Computed values

AuScSnTe3 (P21/m) was studied in r2SCAN+rVV10, where its E(VB) − E(VB−1) equals 0.12 eV. AgPdInF6 (P42nm) was studied in r2SCAN, where its mean atomic volume equals 15 Å^3/atom. K₂MgZn₂Se₄ (C2/m) was studied in r2SCAN+rVV10, where its Zn–Se nearest-neighbor distance equals 2.39 Å, its Mg–Se nearest-neighbor distance equals 2.71 Å and its K–Se nearest-neighbor distance equals 3.34 Å. K3GaTe3 (P21/c) was studied in HSE06, where its calculated bandgap energy equals 2.3 eV. Within r2SCAN, CaIrZn₂ (Cmcm) is found to have a mean atomic volume of 19 Å^3/atom. Within HSE06, ordered LiSn₀.₅Si₀.₅S₂ (Cm) is found to have a calculated bandgap energy of 2.8 eV. Within r2SCAN, Y₂Ru₃Zn (R3̄m) is found to have a free-carrier plasma frequency of 4.24 eV, an rms Fermi velocity ⟨v_F²⟩^(1/2) of 4.67 ×10⁵ m/s, a bulk resistivity × electron mean free path of 13.5 ×10⁻¹⁶ Ω m², a minimum plasma frequency of 3.92 eV, a maximum Drude plasma frequency of 4.39 eV and a ρλ product along the best axis of 12.2 ×10⁻¹⁶ Ω m². Sr₂ZnN₂ (I4/mmm) was studied in HSE06, where its calculated direct band gap equals 1.67 eV and its calculated Eg^SOC equals 1.64 eV. Within r2SCAN, Sc₂Ni₂Sn (Cmmm) is found to have a N(EF) of 0.60 per eV per atom. Sc₄NiCu₃ (P4/mmm) was studied in r2SCAN (remark: metallic, and in good metals electrons carry most of the heat), where its electronic contribution to the thermal conductivity at 300 K (Wiedemann–Franz law) equals 34 W/(m K), its B/G ratio equals 2.32, its longitudinal sound velocity vL equals 5.44 km s⁻¹, its shear sound velocity equals 2.85 km s⁻¹, its mean sound speed equals 3.18 km s⁻¹, its θ_Debye equals 372 K and its amorphous limit of the lattice thermal conductivity equals 0.95 W/(m K). Ba₂Pd₃InSb₄ (P4̄m2) was studied in r2SCAN+rVV10, where its mean atomic volume equals 25 Å^3/atom. Pa₂IrS₆ (P2₁/c) was studied in r2SCAN, where its D(EF) with spin-orbit interaction equals 0.67 per eV per atom.